## Lu6TaO12 in R-3
DFT (PBEsol) results
average DOS within approximately ±0.4 eV of the Fermi level: 0.492 states/eV per atom

## Hf5Os4Co in P4/mmm, (001)-plane biaxial strain: -3%
PBEsol+SOC results
net spin moment: 0.10 μB/atom

## BaCaPb in Pnma, P = 1 GPa
PET-OMat-S (machine-learned potential) results
V/N: 38.2 Å³/atom

## AgPtAu6 in I4/mmm
r²SCAN+rVV10 results
average DOS within approximately ±0.2 eV of the Fermi level: 0.290 states/eV per atom

## Ag3Mn3VS8 in R-3m, +1.5% biaxial strain in the (0001) plane
HISS results
average DOS within approximately ±0.4 eV of the Fermi level: 0.140 states/eV per atom
spin polarization around the Fermi energy: 99.86 %
max. atomic spin moment m_s: 4.294 μ_B
strain energy E_s: 2.428 meV/atom
⟨σ_∥⟩ (tension positive): 1.334 GPa

## CrPd3Au in C2/c, FM state
DFT (PBEsol) results
unit-cell edge length a: 4.762 Å
b: 13.83 Å
lattice parameter c: 4.751 Å
mass density: 12.72 g/cm^3
average nearest-neighbor distance ⟨d_NN⟩: 2.733 Å
β (conventional cell): 108.6 deg

## Ti5Co4Al in P4/mmm
PBEsol+SOC results
remark: doubtful
net spin moment: 0.21 μB/atom

## CsLiGeF6 in P312
PBE0 results
V/N: 17.0 Å³/atom

## Ba2TiSnO6 in Fm-3m
DFT (PBEsol) results
E_form: -2.77 eV per atom

## Mn3Co3Ni2 in Immm, (100)-plane biaxial strain: +3%
HSE12s results
calculated E_gap: 0.00 eV

## Fe4PtPd in F-43m
r²SCAN+rVV10 results
V/N: 12.9 Å³/atom

## KTlIn2Cl4 in P2/m
r2SCAN meta-GGA results
remark: doubtful
hole effective mass (harmonic mean over directions): 0.420 m_e